hybrid DFT (HSE06) gives Mo3Te4Se2 (P3m1, No. 156) a calculated minimum direct energy gap of 0.61 eV, a bandgap calculated with spin–orbit coupling (SOC) of 0.45 eV and a calculated SOC-corrected minimum direct gap of 0.45 eV. DFT (r2SCAN) predicts that the 193Ir Mössbauer parameters of Ti5Fe4Ir (P4/mmm, No. 123) has an Ir isomer shift δ (vs. Ir metal) of 1.37 mm/s. DFT (r2SCAN) predicts that Y5NiSe4 (I4/m, No. 87) has a total magnetic moment per atom of 0.09 μB/atom. DFT (r2SCAN) predicts that La2Pt3As (Fmmm, No. 69) has an unscreened free-carrier plasma energy ħω_p of 1.93 eV, a minimum unscreened ħω_p over polarizations of 1.83 eV, a first (lowest) plasmon energy of 12.71 eV, an αs (opaque sample) of 47 %, a VLT (10 nm film) of 28 % and a bandwidth of hyperbolic dispersion of 0.00 eV. DFT (r2SCAN) gives Ba2Zr3O8 (C2/m) an incompressibility of 108 GPa. DFT (r2SCAN) gives Sr2Pd4Zn3In (P-4m2, No. 115) an electric field gradient Vzz at Sr of -1.29 ×10²¹ V/m², a Sr quadrupolar asymmetry parameter ηQ of 0.93, a magnitude of the Sr quadrupole coupling constant of 9.53 MHz, a max. NQR freq. (Sr) of 1.47 MHz, an electric field gradient Vzz at In of -2.59 ×10²¹ V/m² and an In quadrupolar asymmetry parameter ηQ of 0.00. DFT (r2SCAN) predicts that CsCuF6 (R-3m) has an average volume per atom of 16.9 Å3/atom. r2SCAN+rVV10 predicts that C6H16Cl2CuN8O2S2 (P21/c) has an electric field gradient Vzz at Cl of 1.42 ×10²¹ V/m², a Cl quadrupolar asymmetry parameter ηQ of 0.80, a magnitude of the Cl quadrupole coupling constant of 2.81 MHz and a max. NQR freq. (Cl) of 1.55 MHz.